Computed values

(2×2) phase of fcc-site O on Ir(111) at 1/4 ML coverage, surface Ir atom (bonded to 9 Ir, and to C of the adsorbate; 1.2 Å below the adsorbate-free surface's top heavy atom) beside intact adsorbed pyrrole, surface coverage 0.98 nm⁻² by r²SCAN+rVV10 (remark: a bond of the surface opens) => min. Ir-Ir bond distance 2.65 Å, longest Ir–Ir bond 2.83 Å, Ir–C(ads) bond length 2.10 Å